monoclinic K2CoF2Br2 (No. 12), biaxially strained by -1% in the (001) plane by HSE06 → lowest q = 0 optical phonon frequency ν_opt (minus sign if imaginary) 67.28 cm^-1
RaTiO3 (Pm-3m) by PET-MAD-S 1.6 (machine-learned potential) → lowest q = 0 optical phonon frequency ν_opt (minus sign if imaginary) -110.0 cm^-1
rhombohedral Rb3YCl6 (No. 148) by HSE06 → lowest q = 0 optical phonon frequency ν_opt (minus sign if imaginary) 47.18 cm^-1
trigonal lanthanum yttrium oxide (No. 156), biaxially strained by -0.75% in the (0001) plane by r²SCAN → lowest q = 0 optical phonon frequency ν_opt (minus sign if imaginary) 119.2 cm^-1, directionally averaged lattice thermal conductivity κL at room temperature 4.970 W/(m·K), phonon thermal conductivity perpendicular to the c-axis at room temperature 4.953 W/(m·K), c-axis κ_lat at room temperature 5.003 W/(m·K), κl,avg (300 K, no isotope scattering) 4.971 W/(m·K)
In3SbTe2 (Immm), on the lattice of Sc3SbTe2 by PET-OMAD-S (machine-learned potential) → lowest q = 0 optical phonon frequency ν_opt (minus sign if imaginary) 33.66 cm^-1
monoclinic Cu2HgGeTe2SSe (No. 8), -1.2% uniaxial strain parallel to [001] by PET-MAD-S 1.6 (machine-learned potential) → lowest q = 0 optical phonon frequency ν_opt (minus sign if imaginary) 24.61 cm^-1
triclinic Ag2GaBSSe3 (No. 1), biaxially strained by +2% in the (001) plane by r2SCAN+D3(BJ)-ATM → lowest q = 0 optical phonon frequency ν_opt (minus sign if imaginary) 34.02 cm^-1, mean electronic dielectric constant ε∞ 7.627, static refractive index n(0) averaged over directions 2.762
tetragonal ordered AlSb0.5As0.5 (No. 123) by r²SCAN (remark: doubtful) → lowest q = 0 optical phonon frequency ν_opt (minus sign if imaginary) -68.05 cm^-1